DFT results

* gaseous TiPh(OMe)3, name: trimethoxo(phenyl)titanium: ωB97M-V//ωB97X-D3(BJ) Ti 3d character of the added electron's orbital in the geometry-optimised anion 80 %, C 2p character of the added electron's orbital in the geometry-optimised anion 7 %, O 2p character of the added electron's orbital in the geometry-optimised anion 5 %, weight of the relaxed anion's excess-electron orbital outside the span of the occupied free-atom shells 7 %, r<sub>rms</sub> (added-electron orbital, anion at its optimized geometry) 1.4 Å
* gaseous Ti(OtBu)4, name: tetrakis(tert-butoxo)titanium: ωB97M-V//ωB97X-D3(BJ) Ti 3d character of the added electron's orbital in the geometry-optimised anion 82 %, O 2p character of the added electron's orbital in the geometry-optimised anion 7 %, weight of the relaxed anion's excess-electron orbital outside the span of the occupied free-atom shells 6 %, r<sub>rms</sub> (added-electron orbital, anion at its optimized geometry) 1.2 Å